Simulation summary

crystal, case, theory, C_Q(⁹¹Zr) [MHz], η, local spin population from Voronoi analysis [electrons], integrated s spin density inside the atomic PAW sphere [electrons], PAW-sphere p spin population of the atom [electrons], N_d↑ − N_d↓ in the atom's PAW sphere [electrons]
baddeleyite (zirconium dioxide), "interstitial fluorine next to interstitial hydrogen, charge +1, spin 1/2, about C1 symmetry, nucleus: Zr with 7 O at 2.07 to 2.24 Å, 2.19 Å from the atom with the most spin", HSE06, -33.5, 0.46, -0.017, -0.003, -0.001, -0.013